At the ωB97M-V/C-PCM//B3LYP-D4 level, the aqueous In(OH)2(H2O)-SbH2 + OH⁻ reaction (In–Sb cleavage, InSb cluster model) (3 further explicit waters, etchant at 1 mol/L, hydrolysis) (remark: this method missed its lab check; no saddle was found, so a constrained structure stands in for it; includes the metal's uptake of water; the metal may hold too few waters) shows a G(TS1) − G(separated reactants) for In-O formation and In-Sb cleavage at 25 °C of 40.4 kJ mol⁻¹.
According to ωB97X-D3(BJ), gaseous PtCl2⁺ (quartet, cation of: platinum dichloride) has a Hirshfeld charge q(Pt) of 0.75 e, a Hirshfeld (stockholder) charge of each Cl atom of 0.12 e, a net Hirshfeld spin population at the Pt site of 1.82 and an unpaired spin population on each chlorine from Hirshfeld analysis of 0.59.